| Crystal | Case | Method | Remark | Bond length Cl-Hf (to the surface) [Å] | Height above the adsorbate-free surface's top heavy atom [Å] |
|---|---|---|---|---|---|
| surface-fluorinated monoclinic HfO2(001) bearing 7.6 bridging fluorine atoms per square nanometer | Cl atom (bonded to Hf of the surface) of reacted HCl (split into Cl (on Hf) and H (on O)), adsorption density 0.95 nm⁻² | r²SCAN+rVV10 | one of several forms of this termination; the surface is metastable, as it has a lower form; other products may be lower | 2.44 | 1.2 |